Task: estimate the DFT-r2SCAN result for P_i in tetragonal germanium oxide.
Answer: distance from the P atom to its nearest neighbour, O (charge +5) 1.52 Å and distance from the P atom to its nearest neighbour, O (charge +3) 1.58 Å

Q: What does HSE06 on r²SCAN geometries give for an O atom (bonded to 2 Ga and 1 Zn; 3.92 Å from the defect) at interstitial H (charge +1; as a hydroxyl; nearest metals Ga at 2.4 Å, Ga at 2.4 Å, Ga at 2.7 Å, Ga at 2.8 Å and Ga at 3.2 Å) in amorphous oxide with a metal composition of In:Ga:Zn = 1:2:1 (remark: such values missed their lab check; a learned potential made the glass; includes a lasting rearrangement of the glass)?
A: The quadrupole coupling C_Q of ¹⁷O is 6.20 MHz.

Q: What does HSE06 on r²SCAN geometries give for slip by 1/2[1-10] on (111) in Ge in Fd-3m (in the shuffle set, with 2×10²⁰ free electrons per cm³) (remark: not checked against measurements; the cell has little or no gap)?
A: The unstable stacking fault energy (also relaxed sideways) is 1448 mJ/m².

Q: What does DFT-r2SCAN give for charge-compensated Gd/Ge co-doped polar orthorhombic ZrO2 (Pca2_1) with Gd on 12.5% and Ge on 6.25% of cation sites and vacancies on 3.12% of O sites (stress-free, one quasi-random Zr26Gd4Ge2O62 cell, single domain, axis 1 the long one and 3 along the polarization as counted from fluorite) (remark: not checked against measurements; the polar phase is strongly distorted)?
A: The elastic constant C44 is 58 GPa, the elastic constant C55 is 56 GPa and the elastic constant C66 is 80 GPa.